Compound, Symmetry, Case, Method, Remark, Result
trigonal PbMg2N2, P-3m1, at the lattice parameters of CaMg2N2, PBEsol, -, mean distance to the nearest neighbour 2.199 Å; mean distance from the Pb site to its 6 nearest neighbours 2.689 Å
rhombohedral RbO3Br, R3m, "+1% biaxial strain parallel to (0001), zero out-of-plane strain", r2SCAN, doubtful, mean distance to the nearest neighbour 1.953 Å
hexagonal Ti2CGa, P63/mmc, at the lattice parameters of Ti2CSn, PBEsol, -, mean distance to the nearest neighbour 2.329 Å; mean distance from the Ga site to its 12 nearest neighbours 3.027 Å
rock-salt YS, Fm-3m, "+2% uniaxial strain along [110], other dimensions held", PBEsol, -, mean distance to the nearest neighbour 2.730 Å; shortest distance from S to its first shell of neighbours 2.730 Å; longest distance from S to its first shell of neighbours 2.757 Å
hexagonal TiNbN2, P-6m2, at the lattice parameters of TiMoN2, PBEsol, -, mean distance to the nearest neighbour 2.132 Å; mean distance from the Nb site to its 6 nearest neighbours 2.166 Å
cubic LiNi2Si, Fm-3m, at the lattice parameters of LiCu2Si, PBEsol, -, mean distance to the nearest neighbour 2.463 Å; mean distance from the Ni site to its 8 nearest neighbours 2.463 Å
tetragonal dihafnium silicide, I4/mcm, at the lattice parameters of Hf2Ga, PBEsol, -, mean distance to the nearest neighbour 2.751 Å; mean distance from the Si site to its 10 nearest neighbours 2.777 Å
CrB-type niobium monoboride, -, "uniaxially strained by +1% along [010], zero transverse strain", PBEsol, -, mean distance to the nearest neighbour 2.138 Å; shortest distance from B to its first shell of neighbours 1.876 Å; longest distance from B to its first shell of neighbours 1.876 Å
tetragonal Ti2HfC2N, I4mm, at the lattice parameters of Ti2VC2N, PBEsol, -, mean distance to the nearest neighbour 2.047 Å; mean distance from the Hf site to its 6 nearest neighbours 2.122 Å
hexagonal molybdenum monoboride, P-6m2, at the lattice parameters of MoC, PBEsol, -, mean distance to the nearest neighbour 2.181 Å; mean distance from the B site to its 6 nearest neighbours 2.181 Å
trigonal SrAl2Ge2, P-3m1, at the lattice parameters of CaAl2Ge2, PBEsol, -, mean distance to the nearest neighbour 2.623 Å; mean distance from the Sr site to its 6 nearest neighbours 3.039 Å
D022 TaAl3, I4/mmm, "-3.6% biaxial strain in the (110) plane, other dimensions held", PBEsol, -, mean distance to the nearest neighbour 2.610 Å; shortest distance from Ta to its first shell of neighbours 2.610 Å; longest distance from Ta to its first shell of neighbours 2.781 Å